Relaxed structures from a DFT study of these cases:
- N on O's site with added H near the interface of amorphous SiO2 on amorphous InGaZnO4
- N on O's site near the interface of amorphous SiO2 on amorphous InGaZnO4

They can include metastable forms and reference structures, such as a clean host or a free molecule. Learned potentials proposed many of the starting structures, and made any amorphous part.

A periodic cell (Ga20HIn20NO149Si35Zn20, charge +6), relaxed in HSE06:
246
Lattice="11 0 0 0 11 0 0 0 26.3236" pbc="T T T"
O 4.688 10.292 0.04
Si 9.322 10.204 0.107
O 7.67 10.126 0.254
O 6.676 1.922 0.517
Zn 0.346 5.808 0.493
O 1.541 7.47 0.5
O 9.9 0.634 0.64
Zn 8.731 2.205 0.607
Ga 6.186 0.18 0.719
O 4.572 3.704 0.656
O 1.925 10.336 0.704
O 2.026 2.42 0.784
In 5.269 5.793 0.843
O 9.414 6.112 0.89
O 9.977 9.088 1.106
O 6.346 7.717 1.209
In 0.836 0.856 1.581
In 8.459 7.675 1.641
Ga 0.827 8.745 1.724
Zn 2.819 3.769 2.061
O 0.925 4.718 2.084
O 8.996 3.275 2.191
Zn 5.146 8.915 2.421
O 5.975 10.731 2.501
O 3.169 8.714 2.639
O 4.301 5.527 2.652
Ga 10.649 3.597 2.866
O 0.063 7.546 2.997
O 0.751 10.204 3.059
O 0.386 1.962 3.27
O 5.809 2.799 3.256
Zn 7.724 2.557 3.388
O 8.174 8.528 3.485
Ga 5.436 4.536 3.748
Zn 0.771 5.907 3.691
Zn 3.696 7.132 3.663
Zn 7.537 10.295 3.717
O 3.193 0.633 3.78
O 6.999 5.533 3.773
Ga 2.442 9.937 3.813
O 8.523 0.904 4.099
In 5.156 1.04 4.059
O 2.799 3.576 4.061
O 5.237 8.202 4.359
O 10.429 4.467 4.526
In 9.989 8.228 4.627
O 2.328 6.337 4.75
Zn 6.913 7.35 4.654
In 10.589 0.708 4.752
Ga 2.588 2.039 5.012
In 8.455 4.923 5.132
O 6.296 10.808 5.289
O 7.33 3.119 5.497
O 4.825 4.72 5.508
O 2.45 9.139 5.48
Ga 2.968 4.843 5.63
O 8.573 6.952 5.675
O 9.952 9.974 5.67
O 1.412 0.923 5.819
O 4.262 2.037 6.027
O 0.162 7.173 6.039
Zn 5.049 9.329 6.01
In 7.819 1.077 6.189
Ga 1.962 7.518 6.346
Zn 10.794 3.573 6.436
O 9.798 1.823 6.487
Ga 5.741 3.39 6.495
O 1.829 3.693 6.572
O 9.263 4.788 7.117
O 3.163 6.242 7.183
O 5.999 8.046 7.214
In 1.952 10.426 7.163
Ga 9.894 6.663 7.315
O 4.044 10.323 7.454
O 6.192 1.8 7.584
Zn 9.962 9.802 7.589
O 6.32 4.737 7.704
Zn 5.084 6.376 7.725
Ga 4.463 1.091 7.789
O 7.89 10.654 7.878
O 1.754 8.511 8.044
Ga 7.397 8.788 8.09
O 9.111 8.151 8.156
Ga 2.022 3.366 8.398
Ga 7.943 4.154 8.369
O 0.303 10.887 8.423
Zn 10.183 1.555 8.463
O 0.173 6.177 8.605
O 2.986 1.825 8.729
O 0.182 3.198 8.73
O 8.28 2.42 9.027
Ga 7.025 0.859 9.126
In 2.125 6.778 9.23
O 5.171 0.444 9.588
O 2.305 4.689 9.631
Ga 10.695 4.757 9.627
O 8.837 5.06 9.713
O 4.186 7.278 9.722
In 4.668 9.396 9.816
O 6.861 8.918 9.867
Zn 0.991 9.603 10.014
O 5.904 3.413 10.053
H 6.738 7.558 10.357
N 4.961 4.007 10.558
O 2.871 10.162 10.736
O 7.69 0.516 10.813
In 3.336 1.18 10.82
O 6.588 6.627 10.777
O 10.454 10.405 10.92
O 4.032 3.287 10.988
O 1.471 7.918 11.007
In 8.535 9.587 11.127
Ga 8.252 5.951 11.206
In 7.813 2.561 11.314
O 0.217 5.02 11.38
Ga 4.865 6.812 11.407
Zn 1.96 4.007 11.453
O 9.813 2.443 11.559
O 9.178 7.435 11.707
O 1.477 1.882 11.813
Ga 10.793 0.953 11.895
O 4.814 8.604 12.031
O 7.933 4.518 12.276
In 0.278 6.935 12.416
O 6.149 2.6 12.595
Zn 10.18 3.946 12.723
O 4.566 5.696 12.847
In 2.775 9.011 12.762
O 3.788 1.27 12.906
Zn 6.158 4.517 13.146
O 7.756 9.445 13.062
O 2.444 4.229 13.349
O 2.316 6.92 13.384
O 10.035 0.154 13.457
Si 5.277 1.548 13.505
Ga 5.874 9.217 13.535
O 6.086 0.148 13.556
Zn 8.706 7.88 13.727
O 10.589 8.462 13.738
O 1.456 10.318 13.687
Si 3.181 5.607 13.824
O 10.22 5.607 13.765
Zn 8.044 0.254 13.867
In 2.075 2.156 13.954
O 10.928 2.757 14.166
Si 10.952 9.974 14.181
O 6.574 7.571 14.278
O 4.202 9.339 14.483
O 8.269 2.07 14.603
O 5.122 2.318 14.892
O 6.559 5.03 15.029
Si 9.732 2.551 15.215
Si 9.817 5.512 15.318
O 3.602 5.541 15.389
Si 6.956 6.554 15.466
O 8.618 6.632 15.46
In 6.78 3.115 15.719
O 9.203 4.041 15.738
O 10.465 10.072 15.734
O 2.212 2.066 15.925
Si 4.179 9.774 16.067
O 0.084 5.781 16.22
O 5.545 10.643 16.292
O 10.07 1.57 16.426
O 2.872 10.595 16.49
O 8.057 10.92 16.579
Si 9.691 0.027 16.781
O 6.491 6.963 16.925
Si 3.618 5.09 16.967
O 4.334 8.493 17.004
Si 2.516 1.058 17.121
O 4.669 3.82 17.098
Si 6.633 0.2 17.318
O 6.392 1.885 17.441
O 2.124 4.777 17.485
Si 0.664 5.472 17.693
Si 5.227 7.451 17.834
O 3.827 1.484 18.018
O 4.272 6.164 17.978
Si 4.965 2.575 18.101
O 1.322 1.004 18.19
O 0.765 6.937 18.341
O 10.074 10.711 18.291
O 10.643 4.533 18.524
O 6.508 10.637 18.795
Si 0.03 0.75 19.116
O 5.862 8.105 19.173
O 10.108 2.069 19.328
O 5.388 3.095 19.545
O 2.709 8.064 19.689
Si 10.35 3.584 19.813
Si 1.248 7.381 19.801
Si 5.928 9.579 19.888
O 4.415 9.925 20.323
O 3.121 4.043 20.404
O 0.46 0.111 20.513
O 0.261 8.46 20.482
O 0.657 3.519 20.735
O 9.106 4.15 20.723
O 1.351 6.049 20.702
Si 4.672 3.881 20.769
Si 3.402 8.83 20.935
O 5.261 5.376 20.953
Si 1.783 4.568 21.131
O 6.791 9.713 21.232
Si 0.709 9.764 21.349
O 4.122 7.697 21.848
O 2.264 9.6 21.771
O 4.865 3.045 22.127
Si 5.034 6.414 22.168
Si 8.786 4.019 22.305
O 6.5 6.967 22.517
O 7.448 3.174 22.58
O 6.107 0.875 22.745
O 1.974 4.594 22.723
O 10.88 9.839 22.71
Si 6.801 10.419 22.705
Si 6.068 2.449 23.018
O 10.096 3.399 23.015
O 8.924 8.1 22.998
O 8.374 10.683 23.008
O 8.56 5.455 23.146
Si 7.867 6.946 23.318
O 4.371 5.581 23.428
Si 9.475 9.584 23.39
O 6.128 9.489 23.824
Si 2.91 5.041 23.927
O 5.732 2.773 24.587
Si 10.516 3.404 24.571
O 2.255 6.332 24.683
O 0.69 2.334 24.869
O 2.93 3.726 24.905
O 7.517 6.994 24.931
O 2.817 9.073 25.025
O 9.749 9.731 24.977
O 2.935 0.93 25.173
O 10.807 4.896 25.166
O 9.079 3.114 25.327
Si 2.204 2.381 25.465
In 5.992 8.472 25.504
In 8.623 5.215 25.556
Si 2.686 7.561 25.628
Si 3.082 10.456 25.864
Si 5.861 3.197 26.132
O 4.252 7.238 26.058
O 6.768 4.573 26.304

A periodic cell (Ga20HIn20NO149Si35Zn20, charge +5, net moment 1 μB), relaxed in HSE06:
246
Lattice="11 0 0 0 11 0 0 0 26.3236" pbc="T T T"
O 4.697 10.359 0.032
Si 9.285 10.223 0.105
O 7.631 10.181 0.213
O 6.661 1.973 0.506
Zn 0.374 5.842 0.461
O 1.55 7.529 0.515
O 9.883 0.657 0.601
Zn 8.712 2.235 0.602
O 2.039 2.449 0.739
O 4.56 3.766 0.654
O 1.925 10.382 0.67
Ga 6.174 0.239 0.761
In 5.303 5.862 0.857
O 9.441 6.147 0.875
O 9.942 9.13 1.128
O 6.41 7.754 1.232
In 0.834 0.897 1.531
Ga 0.793 8.788 1.732
In 8.515 7.654 1.762
Zn 2.855 3.78 2.023
O 0.953 4.755 2.04
O 9.005 3.294 2.173
Zn 5.236 8.95 2.481
O 6.048 10.766 2.534
O 3.251 8.765 2.63
O 4.385 5.588 2.673
Ga 10.661 3.641 2.825
O 0.019 7.59 2.998
O 0.8 10.249 3.034
O 0.426 2.01 3.211
O 5.875 2.836 3.256
Zn 7.797 2.577 3.45
Zn 0.788 5.953 3.64
O 8.198 8.548 3.566
O 3.295 0.67 3.695
Zn 3.747 7.187 3.669
Ga 5.514 4.574 3.751
O 7.061 5.587 3.838
Ga 2.51 9.992 3.791
Zn 7.605 10.33 3.808
O 2.838 3.612 4.007
O 8.595 0.931 4.136
In 5.25 1.079 4.117
O 10.423 4.563 4.448
O 5.282 8.242 4.391
In 10.678 0.69 4.687
O 2.346 6.373 4.696
In 10.014 8.228 4.711
Zn 6.937 7.384 4.796
Ga 2.657 2.05 4.922
In 8.466 4.955 5.248
O 6.391 10.864 5.348
O 2.453 9.178 5.45
O 7.373 3.129 5.51
O 4.857 4.732 5.502
Ga 3.006 4.887 5.572
O 1.53 0.888 5.721
O 10.035 9.996 5.702
O 8.617 6.977 5.759
O 4.287 2.046 5.992
Zn 5.178 9.366 6.045
O 0.209 7.145 6.074
In 7.985 1.169 6.324
O 10.036 1.902 6.307
Zn 10.837 3.678 6.261
Ga 2 7.565 6.312
Ga 5.76 3.387 6.498
O 1.837 3.732 6.481
O 3.205 6.311 7.129
O 6.129 7.987 7.142
O 9.38 4.795 7.178
In 2.019 10.472 7.161
Ga 9.965 6.649 7.388
O 4.128 10.267 7.473
O 6.171 1.813 7.577
Zn 9.937 9.841 7.635
O 6.356 4.725 7.698
Zn 5.141 6.367 7.686
Ga 4.517 1.039 7.801
O 7.919 10.627 7.917
O 1.762 8.555 8.018
Ga 2.083 3.229 8.223
O 9.182 8.138 8.23
Ga 7.436 8.762 8.153
Zn 10.379 1.606 8.313
O 8.525 2.216 8.434
O 0.355 10.902 8.402
Ga 7.875 3.99 8.517
O 2.88 1.621 8.569
O 0.321 6.111 8.65
O 0.392 3.18 8.919
Ga 7.099 1.069 9.178
O 2.925 4.628 9.238
In 2.195 6.885 9.199
O 5.165 0.525 9.634
Ga 10.649 4.722 9.617
O 8.829 5.045 9.719
O 4.217 7.324 9.722
O 6.752 3.086 9.924
O 6.822 8.888 9.887
In 4.736 9.456 9.856
Zn 0.984 9.643 9.994
H 5.833 3.369 10.062
O 4.1 3.223 10.463
N 3.172 4.111 10.485
O 2.854 10.18 10.74
O 7.73 0.564 10.844
In 3.288 1.202 10.793
O 10.406 10.346 10.913
O 1.465 7.937 11
In 8.445 9.568 11.092
O 6.335 5.906 11.225
Ga 8.14 5.873 11.232
O 0.245 5.041 11.339
Ga 4.868 6.889 11.431
O 9.775 2.471 11.452
In 7.748 2.499 11.691
O 9.062 7.386 11.708
Ga 10.678 0.946 11.815
O 1.391 1.828 11.844
Zn 1.682 3.848 11.764
O 4.775 8.665 12.037
In 0.209 6.975 12.379
O 8.133 4.475 12.466
O 5.961 2.758 12.711
Zn 10.075 3.995 12.706
In 2.698 9.021 12.758
O 3.682 1.326 12.89
Zn 6.061 4.753 12.914
O 4.311 5.788 12.854
O 7.686 9.469 13.065
O 9.957 0.197 13.429
O 6.021 0.226 13.474
Si 5.144 1.594 13.533
O 2.128 6.982 13.479
Ga 5.804 9.28 13.531
O 2.311 4.22 13.552
Zn 8.635 7.89 13.68
O 10.509 8.526 13.682
O 1.398 10.377 13.705
O 10.306 5.647 13.78
Zn 7.979 0.226 13.912
Si 3.02 5.661 13.882
In 1.953 2.043 14.015
O 10.835 2.76 14.126
Si 10.878 10.023 14.149
O 6.441 7.651 14.313
O 8.176 2.098 14.544
O 4.123 9.426 14.466
O 6.438 5.087 14.917
O 4.965 2.194 14.994
Si 9.636 2.593 15.174
Si 9.77 5.552 15.28
O 8.534 6.649 15.349
O 3.503 5.658 15.442
Si 6.865 6.577 15.42
In 6.623 3.178 15.571
O 9.129 4.086 15.677
O 10.405 10.127 15.711
O 2.078 2.033 15.982
Si 4.135 9.794 16.063
O 10.965 5.846 16.267
O 5.503 10.66 16.279
O 9.978 1.629 16.404
O 7.999 10.96 16.535
O 2.837 10.588 16.556
Si 9.631 0.081 16.755
O 6.462 6.909 16.926
O 4.331 8.483 16.948
Si 3.542 5.16 16.991
O 4.586 3.876 17.081
Si 2.466 1.053 17.173
Si 6.582 0.266 17.285
O 6.342 1.946 17.385
O 2.049 4.84 17.52
Si 0.584 5.527 17.712
Si 5.212 7.461 17.817
O 3.789 1.527 18.023
O 4.224 6.204 18.023
Si 4.925 2.627 18.063
O 1.296 0.985 18.269
O 10.005 10.761 18.269
O 0.688 6.994 18.36
O 10.58 4.575 18.546
O 6.482 10.71 18.771
Si 10.962 0.765 19.136
O 5.854 8.164 19.132
O 10.069 2.103 19.339
O 5.359 3.139 19.511
O 2.662 8.129 19.666
Si 10.308 3.617 19.825
Si 1.217 7.42 19.805
Si 5.91 9.636 19.854
O 4.392 9.973 20.285
O 3.089 4.034 20.423
O 0.337 0.118 20.545
O 0.231 8.472 20.528
O 0.618 3.564 20.745
O 9.063 4.177 20.732
O 1.365 6.079 20.681
Si 4.651 3.902 20.752
O 5.217 5.407 20.927
Si 3.378 8.885 20.905
Si 1.76 4.597 21.135
O 6.764 9.769 21.204
Si 0.675 9.787 21.374
O 2.248 9.666 21.745
O 4.105 7.744 21.806
O 4.867 3.063 22.107
Si 5.009 6.456 22.136
Si 8.761 4.042 22.314
O 6.487 6.984 22.47
O 7.437 3.182 22.593
O 1.94 4.664 22.728
Si 6.792 10.438 22.697
O 6.094 0.892 22.781
O 10.887 9.838 22.761
Si 6.05 2.472 23.027
O 10.079 3.426 23.009
O 8.905 8.111 22.971
O 8.372 10.694 22.987
O 8.532 5.477 23.147
Si 7.836 6.969 23.302
O 4.349 5.63 23.399
Si 9.456 9.585 23.394
O 6.141 9.472 23.797
Si 2.901 5.086 23.923
O 5.705 2.827 24.584
Si 10.511 3.444 24.562
O 2.276 6.361 24.732
O 0.689 2.372 24.84
O 2.939 3.75 24.867
O 7.494 7.02 24.911
O 2.838 9.107 25.017
O 9.701 9.703 24.986
O 2.936 0.959 25.126
O 10.81 4.94 25.137
O 9.083 3.161 25.331
Si 2.208 2.409 25.427
In 6.053 8.555 25.549
In 8.621 5.263 25.555
Si 2.715 7.61 25.656
Si 3.094 10.498 25.848
Si 5.846 3.247 26.133
O 4.282 7.303 26.081
O 6.764 4.615 26.298

A periodic cell (Ga20HIn20NO149Si35Zn20, charge +5, net moment 1 μB), relaxed in HSE06:
246
Lattice="11 0 0 0 11 0 0 0 26.3236" pbc="T T T"
O 4.699 10.356 0.025
Si 9.278 10.208 0.104
O 7.624 10.174 0.202
O 6.663 1.967 0.5
Zn 0.377 5.824 0.463
O 1.543 7.524 0.518
O 9.88 0.641 0.6
Zn 8.714 2.224 0.596
O 2.037 2.442 0.737
O 4.56 3.757 0.651
O 1.932 10.379 0.666
Ga 6.172 0.235 0.755
In 5.302 5.855 0.849
O 9.444 6.127 0.877
O 9.926 9.115 1.131
O 6.42 7.741 1.234
In 0.834 0.883 1.524
Ga 0.766 8.767 1.73
In 8.519 7.623 1.781
Zn 2.857 3.77 2.025
O 0.956 4.741 2.044
O 9.016 3.271 2.173
Zn 5.258 8.933 2.48
O 6.056 10.759 2.529
O 3.282 8.744 2.609
O 4.396 5.571 2.669
Ga 10.67 3.619 2.827
O 0.002 7.564 2.997
O 0.808 10.223 3.023
O 0.435 1.987 3.212
O 5.89 2.824 3.249
Zn 7.814 2.555 3.453
O 8.208 8.539 3.578
O 3.3 0.65 3.698
Ga 5.537 4.566 3.738
Zn 0.783 5.934 3.652
Zn 3.761 7.173 3.664
O 7.079 5.585 3.835
Ga 2.527 9.964 3.759
Zn 7.607 10.319 3.798
O 2.833 3.593 4.014
O 8.615 0.903 4.14
In 5.256 1.07 4.109
O 5.29 8.233 4.395
O 10.428 4.532 4.454
In 10.691 0.675 4.695
O 2.36 6.346 4.679
In 10.024 8.212 4.723
Zn 6.948 7.383 4.809
Ga 2.667 2.029 4.923
In 8.476 4.945 5.251
O 6.399 10.859 5.342
O 2.46 9.142 5.414
O 7.395 3.107 5.493
O 4.875 4.716 5.487
Ga 3.018 4.864 5.572
O 1.535 0.889 5.74
O 10.105 9.971 5.725
O 8.626 6.964 5.767
O 4.298 2.041 5.984
Zn 5.173 9.376 6.042
O 0.221 7.09 6.054
In 7.993 1.152 6.321
O 10.039 1.878 6.322
Zn 10.847 3.655 6.273
Ga 2.017 7.521 6.29
Ga 5.785 3.372 6.481
O 1.841 3.74 6.512
O 3.249 6.283 7.1
O 6.146 7.997 7.12
In 2.004 10.414 7.117
O 9.388 4.779 7.182
Ga 9.986 6.633 7.393
O 4.103 10.299 7.451
O 6.179 1.803 7.57
O 6.41 4.734 7.638
Zn 5.183 6.342 7.56
Zn 9.96 9.826 7.657
Ga 4.503 1.062 7.798
O 7.937 10.621 7.915
O 1.764 8.511 7.959
O 9.192 8.125 8.227
Ga 7.446 8.755 8.154
Zn 10.375 1.585 8.329
Ga 2.056 3.293 8.276
O 0.391 10.89 8.419
O 8.522 2.213 8.456
Ga 7.916 4.005 8.502
O 2.969 1.764 8.648
O 0.343 6.094 8.651
O 0.354 3.177 8.921
Ga 7.093 1.061 9.162
In 2.194 6.92 9.223
O 2.78 4.677 9.389
O 5.156 0.544 9.635
Ga 10.661 4.728 9.648
O 8.846 5.073 9.725
O 4.191 7.383 9.753
O 6.734 3.18 9.897
O 6.825 8.908 9.882
In 4.736 9.483 9.896
H 5.881 3.626 9.991
N 3.935 4.237 10.003
Zn 0.971 9.697 10.05
O 7.695 0.595 10.841
In 3.266 1.238 10.802
O 2.843 10.211 10.752
O 10.368 10.39 10.911
O 3.577 3.424 10.969
O 1.437 7.976 11.003
In 8.427 9.596 11.099
Ga 8.149 5.893 11.242
O 6.349 5.956 11.261
O 0.309 5.03 11.351
Ga 4.859 6.909 11.432
O 9.751 2.491 11.453
In 7.722 2.542 11.658
Zn 1.758 3.832 11.705
O 9.074 7.405 11.713
Ga 10.651 0.972 11.842
O 1.357 1.818 11.874
O 4.772 8.691 12.052
In 0.21 6.986 12.392
O 8.137 4.491 12.468
O 5.941 2.777 12.69
Zn 10.093 4.001 12.705
O 4.289 5.803 12.842
In 2.697 9.049 12.779
O 3.671 1.323 12.898
Zn 6.05 4.775 12.917
O 7.676 9.489 13.066
O 9.941 0.205 13.447
O 6.015 0.249 13.483
Si 5.134 1.616 13.527
O 2.282 4.249 13.542
O 2.123 7.01 13.483
Ga 5.798 9.305 13.544
Zn 8.627 7.91 13.68
O 10.5 8.537 13.697
O 1.386 10.386 13.721
O 10.299 5.658 13.779
Zn 7.967 0.253 13.918
Si 3.004 5.678 13.878
In 1.938 2.075 14.014
O 10.818 2.772 14.138
Si 10.868 10.033 14.166
O 6.436 7.679 14.327
O 4.115 9.445 14.477
O 8.16 2.118 14.562
O 6.429 5.11 14.915
O 4.956 2.227 14.985
Si 9.62 2.611 15.187
Si 9.762 5.568 15.28
O 8.528 6.667 15.349
O 3.496 5.671 15.436
Si 6.86 6.597 15.424
In 6.612 3.202 15.578
O 9.119 4.107 15.687
O 10.4 10.14 15.728
O 2.072 2.049 15.981
Si 4.127 9.813 16.073
O 10.959 5.864 16.266
O 5.493 10.683 16.285
O 9.965 1.646 16.416
O 7.991 10.971 16.543
O 2.827 10.603 16.567
Si 9.621 0.096 16.767
O 6.457 6.92 16.932
Si 3.536 5.174 16.986
O 4.329 8.502 16.956
O 4.584 3.893 17.08
Si 2.456 1.072 17.175
Si 6.574 0.281 17.291
O 6.334 1.962 17.387
O 2.044 4.849 17.514
Si 0.58 5.54 17.709
Si 5.207 7.474 17.82
O 3.778 1.547 18.026
O 4.214 6.219 18.019
Si 4.918 2.643 18.064
O 1.286 1.004 18.27
O 9.996 10.776 18.281
O 0.692 7.004 18.361
O 10.575 4.589 18.544
O 6.473 10.723 18.776
Si 10.956 0.78 19.142
O 5.849 8.174 19.137
O 10.062 2.117 19.346
O 5.355 3.153 19.511
O 2.665 8.14 19.671
Si 10.303 3.632 19.824
Si 1.219 7.432 19.806
Si 5.908 9.646 19.859
O 4.393 9.982 20.299
O 3.084 4.041 20.425
O 0.232 8.485 20.524
O 0.337 0.132 20.55
O 0.613 3.58 20.745
O 9.059 4.192 20.733
O 1.367 6.094 20.686
Si 4.646 3.91 20.754
O 5.21 5.415 20.93
Si 3.378 8.893 20.913
Si 1.758 4.609 21.136
O 6.77 9.773 21.206
Si 0.674 9.798 21.375
O 4.102 7.751 21.816
O 2.245 9.675 21.75
O 4.864 3.066 22.105
Si 5.005 6.462 22.141
Si 8.758 4.043 22.313
O 6.485 6.984 22.474
O 7.435 3.183 22.59
O 1.937 4.67 22.73
Si 6.79 10.438 22.7
O 6.092 0.893 22.779
O 10.882 9.843 22.76
Si 6.048 2.472 23.023
O 10.076 3.423 23.006
O 8.903 8.109 22.966
O 8.368 10.693 23
O 8.531 5.475 23.152
Si 7.835 6.969 23.303
O 4.347 5.633 23.404
Si 9.454 9.582 23.395
O 6.134 9.471 23.796
Si 2.899 5.085 23.927
O 5.704 2.825 24.581
Si 10.511 3.437 24.558
O 2.276 6.355 24.742
O 0.689 2.365 24.835
O 2.938 3.746 24.866
O 7.496 7.019 24.913
O 2.837 9.102 25.016
O 9.703 9.685 24.989
O 2.939 0.956 25.12
O 10.812 4.933 25.135
O 9.083 3.154 25.328
Si 2.208 2.403 25.424
In 8.621 5.257 25.551
In 6.059 8.554 25.55
Si 2.713 7.609 25.662
Si 3.096 10.496 25.843
Si 5.846 3.242 26.129
O 4.282 7.303 26.085
O 6.765 4.61 26.295

A periodic cell (Ga20HIn20NO149Si35Zn20, charge +4), relaxed in HSE06:
246
Lattice="11 0 0 0 11 0 0 0 26.3236" pbc="T T T"
O 4.708 10.361 0.03
Si 9.301 10.227 0.112
O 7.645 10.179 0.226
O 6.675 1.974 0.501
Zn 0.36 5.851 0.513
O 1.55 7.53 0.514
O 9.892 0.662 0.619
Zn 8.729 2.244 0.64
O 4.571 3.765 0.65
O 1.942 10.398 0.682
Ga 6.184 0.242 0.769
O 2.053 2.466 0.775
In 5.29 5.853 0.876
O 9.428 6.161 0.895
O 9.958 9.122 1.119
O 6.389 7.758 1.236
In 0.847 0.898 1.563
In 8.498 7.676 1.764
Ga 0.818 8.777 1.764
Zn 2.824 3.803 2.087
O 0.933 4.769 2.083
O 8.991 3.326 2.202
Zn 5.188 8.966 2.491
O 6.011 10.776 2.534
O 4.345 5.581 2.682
O 3.193 8.768 2.656
Ga 10.648 3.65 2.876
O 0.023 7.578 3.015
O 0.781 10.246 3.039
O 0.394 2.009 3.223
O 5.837 2.851 3.252
Zn 7.759 2.601 3.46
O 8.182 8.567 3.562
O 3.253 0.685 3.736
Zn 0.77 5.946 3.725
Zn 3.713 7.187 3.694
Ga 5.492 4.587 3.775
O 7.039 5.604 3.828
Ga 2.474 10.007 3.836
Zn 7.577 10.346 3.799
O 8.559 0.953 4.124
In 5.206 1.106 4.137
O 2.791 3.63 4.057
O 5.253 8.252 4.387
O 10.44 4.543 4.515
In 10.628 0.732 4.722
In 10.005 8.247 4.71
O 2.339 6.38 4.753
Zn 6.912 7.399 4.805
Ga 2.62 2.083 5.003
In 8.473 4.962 5.221
O 6.364 10.868 5.327
O 7.348 3.165 5.503
O 4.848 4.752 5.52
O 2.405 9.175 5.481
Ga 2.995 4.896 5.647
O 1.479 0.894 5.736
O 8.602 6.988 5.737
O 9.982 10.015 5.689
O 4.269 2.076 5.998
Zn 5.131 9.403 6.038
O 0.186 7.169 6.094
In 7.923 1.171 6.318
O 9.949 1.902 6.354
Ga 1.978 7.569 6.377
Ga 5.751 3.424 6.533
Zn 10.845 3.659 6.464
O 1.881 3.731 6.582
O 6.098 8.033 7.127
O 9.302 4.82 7.179
O 3.193 6.29 7.178
In 1.992 10.485 7.186
Ga 9.919 6.676 7.396
O 4.083 10.347 7.418
O 6.176 1.816 7.523
Zn 9.9 9.867 7.624
O 6.36 4.772 7.724
Ga 4.477 1.12 7.828
Zn 5.121 6.438 7.764
O 7.905 10.659 7.922
O 1.793 8.541 8.081
Ga 7.402 8.806 8.145
O 9.136 8.171 8.211
Zn 10.309 1.586 8.374
Ga 2.107 3.37 8.41
O 0.324 10.901 8.397
Ga 7.912 4.041 8.462
O 2.856 1.693 8.619
O 8.466 2.264 8.557
O 0.272 3.238 8.742
O 0.21 6.175 8.677
Ga 7.027 1.089 9.199
In 2.174 6.777 9.243
O 5.178 0.471 9.564
O 2.526 4.688 9.625
Ga 10.669 4.733 9.655
O 4.259 7.317 9.672
N 5.058 3.337 9.782
H 5.116 4.351 9.801
O 8.82 4.988 9.761
In 4.713 9.452 9.826
O 6.452 2.991 9.948
O 6.814 8.883 9.886
Zn 0.994 9.595 9.977
O 2.863 10.18 10.724
In 3.294 1.21 10.809
O 7.688 0.577 10.866
O 4.333 3.025 10.916
O 10.412 10.348 10.872
O 1.489 7.918 11.012
In 8.453 9.584 11.056
O 6.341 5.87 11.163
Ga 8.152 5.863 11.243
O 9.738 2.443 11.442
Zn 2.123 4.045 11.416
O 0.307 5.005 11.36
Ga 4.923 6.92 11.385
In 7.696 2.539 11.655
O 9.07 7.376 11.69
Ga 10.717 0.956 11.777
O 1.41 1.867 11.778
O 4.793 8.672 12.011
In 0.218 6.941 12.373
O 8.137 4.468 12.47
Zn 10.17 3.958 12.649
In 2.711 9.011 12.728
O 4.347 5.84 12.817
Zn 6.051 4.753 12.892
O 3.683 1.289 12.954
O 6.077 2.752 12.985
O 7.701 9.463 13.023
O 2.387 4.25 13.341
O 9.999 0.183 13.387
O 6.032 0.2 13.487
O 2.14 6.99 13.476
Ga 5.826 9.273 13.512
Si 5.129 1.546 13.617
Zn 8.636 7.877 13.655
O 10.502 8.497 13.669
O 1.412 10.317 13.68
Zn 8.015 0.235 13.8
O 10.302 5.622 13.77
Si 3.045 5.677 13.823
In 1.957 2.163 13.919
O 10.858 2.768 14.121
Si 10.892 9.997 14.118
O 6.487 7.625 14.256
O 4.156 9.399 14.457
O 8.232 2.034 14.561
O 6.424 5.081 14.918
O 4.941 2.086 15.105
Si 9.671 2.571 15.176
Si 9.767 5.523 15.266
In 6.64 3.131 15.448
O 3.482 5.601 15.392
Si 6.872 6.567 15.399
O 8.538 6.623 15.36
O 9.133 4.057 15.669
O 10.404 10.112 15.678
O 2.094 2.099 15.907
Si 4.146 9.812 16.04
O 10.96 5.816 16.263
O 5.545 10.614 16.297
O 10.032 1.613 16.406
O 2.857 10.649 16.482
O 8.032 10.949 16.593
Si 9.662 0.065 16.745
O 6.436 6.97 16.879
Si 3.547 5.148 16.956
O 4.263 8.508 16.959
Si 2.49 1.118 17.091
O 4.609 3.895 17.062
Si 6.604 0.269 17.296
O 6.375 1.946 17.374
O 2.059 4.832 17.505
Si 0.59 5.505 17.702
Si 5.184 7.488 17.784
O 3.803 1.557 17.976
Si 4.96 2.636 18.02
O 4.214 6.215 17.977
O 1.327 1.042 18.205
O 10.082 10.735 18.249
O 0.685 6.97 18.36
O 10.601 4.55 18.554
O 6.467 10.733 18.794
Si 0.024 0.763 19.095
O 5.831 8.177 19.109
O 10.1 2.075 19.347
O 5.368 3.141 19.485
O 2.658 8.105 19.673
Si 10.333 3.59 19.83
Si 1.209 7.402 19.804
Si 5.89 9.642 19.848
O 4.372 9.965 20.293
O 3.108 4.052 20.422
O 0.438 0.108 20.495
O 0.225 8.462 20.522
Si 4.673 3.899 20.731
O 9.091 4.151 20.745
O 1.349 6.069 20.693
O 0.642 3.542 20.755
O 5.25 5.4 20.922
Si 3.377 8.859 20.909
Si 1.774 4.59 21.139
O 6.74 9.755 21.208
Si 0.687 9.78 21.356
O 4.122 7.724 21.801
O 2.246 9.614 21.771
O 4.894 3.061 22.088
Si 5.031 6.443 22.134
Si 8.783 4.033 22.327
O 6.505 6.98 22.475
O 7.462 3.167 22.606
O 1.957 4.655 22.732
O 10.867 9.876 22.722
Si 6.776 10.428 22.697
O 6.086 0.887 22.787
Si 6.062 2.47 23.025
O 10.099 3.43 23.039
O 8.921 8.113 22.982
O 8.354 10.69 22.982
O 8.547 5.475 23.147
Si 7.853 6.968 23.309
O 4.367 5.619 23.396
Si 9.456 9.6 23.389
O 6.131 9.465 23.803
Si 2.912 5.095 23.926
O 5.714 2.833 24.58
Si 10.524 3.455 24.595
O 2.284 6.385 24.703
O 0.703 2.386 24.877
O 2.942 3.772 24.889
O 7.507 7.023 24.915
O 2.841 9.121 25.027
O 9.715 9.739 24.978
O 2.953 0.982 25.149
O 10.818 4.954 25.168
O 9.095 3.166 25.36
Si 2.223 2.429 25.464
In 8.626 5.269 25.576
In 6.047 8.549 25.558
Si 2.712 7.618 25.654
Si 3.103 10.512 25.859
Si 5.857 3.252 26.131
O 4.275 7.298 26.084
O 6.769 4.624 26.299
